Simulation summary

F-terminated Si(111) with one F per top-layer Si atom, etch step (*Si)3SiF + H(g) → (*Si)2SiHF + *Si• (H• breaking the Si-Si back bond), 1.15 nm² cell by transition-state theory on HSE06-D3(BJ)//r²SCAN+rVV10 (remark: this method missed its lab check on barriers; semilocal DFT tends to lower or remove radicals' barriers; the saddle may be that of another motion) => log10 r (r in s⁻¹ per free site) from the gas phase at 1 Torr, 25 °C 4.5, log10 r (r in s⁻¹ per free site) from the gas phase at 1 Torr, 250 °C 4.8, log10 r (r in s⁻¹ per free site) from the gas phase at 1 Torr, 600 °C 5.0
O_i in a melt-quenched a-InGaZnO4 model, dT/dt = -270 K/ps during the quench, at a site where it rests at charge 0 as a peroxide ion, with O bonded to Ga at 1.84 Å, Zn at 2.01 Å, and O bonded to In at 2.13 Å by DD-PBE0 (remark: a learned potential made the glass; not checked against measurements, and a related check on crystals missed; one site in one model) => transition level ε(0/−2) measured down from the CBM 1.42 eV, transition level ε(0/−2) measured from the VBM 1.88 eV
polar orthorhombic Hf0.5Zr0.5O2 (space group 29) with cation-site La at 12.5% and compensating O vacancies on 3.12% of the O sublattice, stress-free, one quasi-random Hf14Zr14La4O62 cell, single domain, axis 1 the long one and 3 along the polarization as counted from fluorite by DFT (LDA) (remark: not checked against measurements) => piezoelectric tensor element e31 -0.43 C m⁻², piezoelectric tensor element e32 -1.61 C m⁻², piezoelectric tensor element e15 0.19 C m⁻², piezoelectric tensor element e24 0.58 C m⁻²
a-In-Zn-O (cation ratio In:Zn = 1:5), O atom (bonded to 1 In and 3 Zn; 3.26 Å from the defect) at an O vacancy (charge +2; the missing O was bonded to 2 In and 2 Zn; nearest metals In at 1.8 Å, Zn at 2.2 Å, Zn at 2.5 Å, In at 2.9 Å and Zn at 3.2 Å) by DFT-r2SCAN (remark: such values missed their lab check; a learned potential made the glass) => NQCC C_Q for ¹⁷O 3.47 MHz, quadrupolar asymmetry parameter η_Q 0.51
cubic In2O3, vacancy–H defect pair (V_O–H_i), net spin 1 μB at charge +2 and 0 μB at charge +1, in a metastable form at charge +2 by DFT-HSE06 (remark: one charge is never the lowest (negative U); the pair isn't bound at some charges; one vibration describes it poorly; from an extrapolated curve; such values missed their lab check) => S_HR in charge state +2, from the geometry of charge state +1 30, S_HR in charge state +1, from the geometry of charge state +2 27
β-Ga2O3 (C2/m) with W on 8.33% of the Ga sites (3.2×10²¹ cm⁻³), periodic array of neutral dopants, site beside 6 O, at the undoped r2SCAN lattice, site symmetry m, no spin-orbit coupling by DFT-r2SCAN (remark: the same calculation in HSE06 missed its lab check; dopant states pin the Fermi level, so the carrier count is an estimate) => theoretical doping-induced band gap change between the host-like band edges 0.308 eV
aqueous cleavage of the Si-Si bond of SiH(OSiH3)(SiH3)-SiH3 (a cluster model of silicon's native oxide) by F⁻, 3 further explicit waters, etchant at 1 mol/L, associative path by B3LYP-D4/C-PCM (remark: this method missed its lab check; B3LYP-D4 and ωB97M-V disagree, so the saddle may be misplaced) => ΔG at 25 °C from the lower to the upper of the two points defining the ωB97M-V barrier 95.2 kJ/mol
Si–O bond cleavage in Si(OH)3-OSiF3 (a cluster model of SiO2) by HF2⁻ in aqueous solution, 3 further explicit waters, etchant at 1 mol/L, associative path by LC-ωPBE-D3(BJ)/SMD//B3LYP-D4 (remark: this method missed its lab check) => free energy of activation ΔG_act (25 °C, max. rise from reactants or any prior minimum) 37.0 kJ/mol, log10 k (Eyring, per bond, k in s⁻¹, 25 °C, 1 M etchant) 6.3
Cl-covered Ge(111), reaction H(g) + Cl* → HCl(g) (abstraction by a radical) at a surface Ge atom, 1.25 nm² cell by HSE06-D3(BJ)//r²SCAN+rVV10 with a ωB97M-V cluster correction (remark: r2SCAN+rVV10 missed its lab check on barriers) => ΔE‡ (from the adsorbed state) 0.22 eV, transition-state energy relative to the separated reactants 0.24 eV, reverse activation energy from the adsorbed products 1.33 eV, max(E_j − E_i) over all states i and later states j of the reaction path, including the desorbed state 0.24 eV
Cu [Fm-3m], suspended (110)-oriented film, 0.76 nm in thickness,, 6 atomic layers, 300 K, current along [001] by RPBE on rescaled r²SCAN geometries (remark: not checked against measurements) => conductance per unit width in the ballistic limit (Fermi energy shifted by -0.2 eV) 9.47 G₀/nm, conductance per unit width in the ballistic limit (Fermi energy shifted by -0.1 eV) 9.40 G₀/nm, conductance per unit width in the ballistic limit (Fermi energy shifted by +0.1 eV) 10.2 G₀/nm, conductance per unit width in the ballistic limit (Fermi energy shifted by +0.2 eV) 10.2 G₀/nm
orthorhombic Pca2_1 Hf0.5Zr0.5O2:Mg (3.12% of cation sites) with compensating vacancies on 1.56% and additional uncompensated vacancies on 3.12% of the O sites, stress-free, one quasi-random Zr16Hf15MgO61 cell, single domain, axis 1 the long one and 3 along the polarization as counted from fluorite by r²SCAN+rVV10 (remark: not checked against measurements) => piezoelectric coefficient d33 -2.7 pm/V, piezoelectric coefficient d31 -1.0 pm/V, piezoelectric coefficient d32 -2.1 pm/V, piezoelectric coefficient d15 -0.2 pm/V, piezoelectric coefficient d24 11.3 pm/V, substrate-clamped piezoelectric response d33,f along c -3.64 pm/V
two H trapped at one O vacancy in amorphous In–Ga–O with an In:Ga cation ratio of 1:2, Fermi level at the conduction band minimum, against ½O2 and ½H2 by DD-PBE0 (remark: a learned potential made the glass; not checked against measurements) => standard deviation of the site-dependent formation energy for the charge state q = +2 0.35 eV, standard deviation of the site-dependent formation energy for the charge state q = 0 0.40 eV
monoclinic O2Zr, F–H defect pair (F_i–H_i), charge -1, spin 1/2, about C1 symmetry, nucleus: Zr with 7 O at 2.06 to 2.23 Å, 3.42 Å from the atom with the most spin by PBEsol on HSE06 geometries (remark: hardly checked against measurements for such a metal; this charge is never the stable one; the orbital term is left out, and may be large; the isotropic part lacks core polarization) => axial hyperfine parameter b of ⁹¹Zr (defined by A∥ = a + 2b) 1.33 MHz
isolated neutral Al–Cl diatomic system, lowest electronic state found, head-on collision, by centre-of-mass energy by scalar-relativistic ωB97M-V (remark: not checked against measurements) => distance of closest approach at 1 eV 1.543 angstrom, distance of closest approach at 3 eV 1.490 angstrom, distance of closest approach at 10 eV 1.365 angstrom, distance of closest approach at 30 eV 1.173 angstrom, distance of closest approach at 100 eV 0.876 angstrom, distance of closest approach at 300 eV 0.623 angstrom
gas-phase reaction In(Me-amd)3 → In(Me-amd)2 + Me-amd, Me-amd: N,N'-dimethylacetamidinato by PBE0-D3(BJ) => shortest In-N bond length to the leaving ligand in the reactant 2.238 angstrom, maximum In–N bond distance to the dissociating ligand in the undissociated reactant 2.243 angstrom, cumulative Wiberg-Mayer bond order of the leaving ligand to the remaining fragment 0.84, net Bader charge on the leaving group in the reactant -0.61 e, electronic dissociation energy to unrelaxed fragments 349 kJ/mol
amorphous InGaZnO_x (In/Ga/Zn molar ratio 10/1/1), In atom (bonded to 5 O at 2.08 to 2.23 Å) (the higher in coupling of 2 such), defect-free, quenched sample 4 by r²SCAN with semicore states (remark: such values missed their lab check, which had only other elements; a learned potential made the glass) => ¹¹⁵In quadrupolar coupling constant C_Q 310 MHz
Si vacancy near the interface of coherently strained Si0.75Ge0.25 on a Si(001) substrate, 2.0 Å into the Si from interface 1, at a site bonded to 4 Si, Fermi level at the VBM of Si0.75Ge0.25, against Si by DFT-HSE06 (remark: one site in one model; not checked against measurements) => defect formation energy in charge state -2 5.17 eV
TiN(001)/m-HfO2(010)/TiN(001) stack, Ti atom (bonded to 1 C at 2.03 Å and 5 N at 2.06 to 2.25 Å; bonded to the added C; in the electrode's outer plane) at C on O's site (2.2 Å into the monoclinic HfO2(010) from the electrode's outer plane) in a stack by DFT-r2SCAN (remark: one small model of the interface; the stack has a lower, rebuilt form; includes a wider rearrangement of the stack) => Bader charge on Ti in the ground state 1.90 e
zinc-blende GaAs [F-43m], N on As's site next to a vacancy of As, charge -1, atom: As with 4 Ga at 2.43 to 2.54 Å, 3.9 Å from the defect by r²SCAN ΔSCF (remark: such values missed their lab check; one k-point can split like atoms by about 0.3 eV) => ΔBE(As 3d) vs. defect-free bulk -0.43 eV, As 3d initial-state CLS vs. defect-free bulk -0.35 eV, core-hole screening component of the arsenic 3d XPS chemical shift vs. the defect-free crystal -0.08 eV
(001)-oriented o-ZrO2 (Pca2_1) between two shorted LaNiO3(001) electrodes terminated by NiO2 planes, 8 cation planes thick, cubic perovskite LaNiO3 strained to fit the film, abrupt single-domain model, polarization counted from cubic fluorite by RPBE on r²SCAN+rVV10 geometries (remark: the same calculation in HSE06 missed its lab check; the electrode is strained by up to 5.7%; an electrode reconstructed; carriers spilled into the film in r2SCAN+rVV10, so barriers and fields reflect a pinned band edge, not the interface) => Φ_n (P pointing away from the interface) 3.93 eV, n-type Schottky barrier with polarisation pointing towards the interface 3.66 eV, hole barrier height for polarization directed away from the interface 0.03 eV, Φ_p (P pointing toward the interface) 0.30 eV
4H-CSi, C–Mg defect pair (CSi–MgSi), 4H polytype, charge 0, C1 but nearly Cs symmetry, local vibrational mode: the 3rd highest of 4, mostly of atoms other than the defect's C, in a phonon gap by DFT-r2SCAN (remark: the ground state's spin is unsure) => proportion of the vibrational mode's kinetic energy localised on the carbon neighbour with the greater share among the 2 at 1.56 Å from the defect's carbon 0.25, mode KE fraction on a C neighbor at 1.56 Å from the defect C (lower value of 2 such neighbors) 0.24, kinetic energy fraction of the mode localized on a C atom near the defect 0.19
the gas-phase dissociation Sc(vinyl)Cl2 → ScCl2 + C2H3 by PBE0-D3(BJ)//ωB97X-D3(BJ) (remark: not checked against measurements) => BDE(0 K) 3.52 eV
the aqueous cleavage of the Si-Si bond of SiH(SiH3)2-SiH3 (a cluster model of silicon) by water (helped by NH3), 3 further explicit waters, etchant at 1 mol/L, associative path by ωB97M-V/C-PCM//B3LYP-D4 (remark: this method missed its lab check) => Gibbs energy ΔG of the post-reactive complex relative to the reactants at infinite separation (25 °C) -22.6 kJ/mol
fcc Cu(111)/N (6.8 atoms/nm²)/hcp Ru(0001) stack, listed from the bottom up, matched at 13:12 surface cells, strained by up to 1.4%, each crystal's close-packed rows turned from the last one's by 16° by DFT-PBEsol (remark: the same calculation in r2SCAN missed its lab check; an idealized interface) => work of separation W_sep at the weakest plane 2.30 J/m^2